At the r2SCAN+rVV10 level, the etch step (*Ge)2(*GeH)Ge(OCH3) + H2O(g) → (*Ge)2Ge(OCH3)(OH) + *GeH2 (H2O breaking the Ge-Ge dimer bond) on dimerized Ge(100)-(2×1) with one terminal Ge-H bond per dimer atom (1.28 nm² surface cell) shows a Ge-O distance at the transition state (a bond that the reaction forms) of 2.19 Å, a Ge-H distance at the transition state (a bond that the reaction forms) of 2.34 Å, a scissile O–H bond length in the transition structure of 0.99 Å and a TS bond distance of the Ge–Ge bond cleaved in the reaction of 3.27 Å.